With GGA-PBEsol, we obtain for tetragonal Pb2ScNbO6 (P4/mmm) (remark: doubtful) an electron band mass of 0.43 mₑ. With PET-OMat-S (machine-learned potential), we obtain for rhombohedral Ti3Te2Se (R32) (remark: without LO-TO splitting) a highest Γ-point phonon frequency of 273 cm⁻¹. Calculations on trigonal Hf2SnPtSe8 (P3m1) with HSE yield a calculated bandgap of 0.69 eV. Calculations on monoclinic K2TeO3 (Cc) with DFT-LDA yield an electron band mass of 1.46 mₑ. With GGA-PBEsol, we obtain for tetragonal ordered CdS0.6Se0.4 (I-4m2) (+2% uniaxial strain along [001], other dimensions held) a calculated minimum direct band gap of 0.652 eV. With GGA-PBEsol, we obtain for trigonal NaLiBe2As2 (P-3m1) (on the lattice of NaLiBe2P2) a ⟨dNN⟩ of 2.354 Å and an avg. NN distance at the As site (3 neighbors) of 2.106 Å. Calculations on tetragonal TlCu4S3 (P4/mmm) with DFT-LDA yield a mean atomic volume of 16.0 Å³ per atom. Calculations on WZn2Ga (P4/mmm) with GGA-PBEsol yield a formation energy per atom of 0.16 eV atom⁻¹.